r2SCAN+U gives tetragonal Ti₂O₂Te [P4₂/nmc] an E_f of -2.29 eV per atom.
B3LYP predicts that Li2Ti3Pt2CuAl3 [Imm2] has an E_f of -0.81 eV per atom.
r2SCAN predicts that rhombohedral Al₃Ga₃Zn₅ [R3m] has an E_f of 0.06 eV per atom.
PBEsol gives tetragonal ordered Tc₃Ge₀.₅Si₀.₅ [P4/mmm] an E_f of -0.17 eV per atom.
r2SCAN predicts that orthorhombic AlPdMg₄Ca [Cmcm] has an E_f of -0.26 eV per atom.
PBEsol gives orthorhombic CoMgLiB₆ [Pmma] an E_f of -0.18 eV per atom.
r2SCAN gives monoclinic CuAgSiTe₃ [Cc] an E_f of -0.10 eV per atom.
r2SCANh gives trigonal Ta₂CaO₆ [P3̄1m] an E_f of -3.26 eV per atom.